| Compound | System | Functional | Remark | Harmonic frequency [1/cm] | Harmonic frequency with H replaced by D [1/cm] |
|---|---|---|---|---|---|
| α-cristobalite SiO2(101) with 4.9 NH2 per nm² | band of the Si-N stretch of NH2 bonded to Si (one mode per cell) at the reacting site before the step N-H* + SiMe3(NMe2) → N-SiMe3* + HNMe2, 1.6 nm² cell | r2SCAN+rVV10 | such values missed their lab check in r2SCAN+rVV10; one of several forms of this termination | 887 | 840 |